ScTiSn (I4/mmm, No. 139) by r²SCAN → formation energy per atom -0.6 eV/atom
CsLaCdTe3 (Cmcm, No. 63) by r2SCAN+rVV10 → shear modulus of elasticity 12 GPa, Young's modulus E 29 GPa